First-principles data

amorphous SiO2 with 4.1 OH per nm², reaction O-H* + Si(OH)(OtBu)3 → O-Si(OtBu)3* + H2O (Si(OH)(OtBu)3 = tris(tert-butoxy)(hydroxy)silane), 1.45 nm² cell, gas at 10 Pa by transition-state theory on optB88-vdW//r2SCAN+rVV10 (remark: r2SCAN+rVV10 missed its lab check on sticking probabilities; one patch of a glass that a learned potential made; the slab has a lower form; with estimated vibrations) -> log10 of the net rate per site in s⁻¹ at 150 °C, for this reaction in the absence of competing ones -7.5, log10 of the net rate per site in s⁻¹ at 250 °C, for this reaction in the absence of competing ones -3.7, log10 of the net rate per site in s⁻¹ at 350 °C, for this reaction in the absence of competing ones -2.4, log10 of the net rate per site in s⁻¹ at 450 °C, for this reaction in the absence of competing ones -2.5
CH3CH2CC adsorbed on Co/Si-terminated CoSi2(110) by rev-vdW-DF2 -> closest C(ads)–Si(surf) contact 1.81 Å, closest C(ads)–Co(surf) contact 1.91 Å, r_max(C–C), adsorbate-internal bonds 1.53 Å, internal C-H bond length of the adsorbate 1.10 Å